{"formula": "SrHI", "sg": "P4/nmm, No. 129", "xc": "r²SCAN+rVV10", "B_0 [GPa]": 22}
{"formula": "potassium cobalt platinum sulfide (K2CoPt2S4)", "sg": "C2/m, No. 12", "xc": "r²SCAN+U", "B_0 [GPa]": 30}
{"formula": "Zr5Sn3O", "sg": "P63/mcm", "xc": "PBEsol", "B_0 [GPa]": 133}
{"formula": "ErMnO3", "sg": "Pnma", "xc": "r2SCAN", "B_0 [GPa]": 181}